| Crystal | Space group | Theory | Volume [Å³/atom] |
|---|---|---|---|
| PdAuSn8 | C222 | GGA-PBE | 25.4 |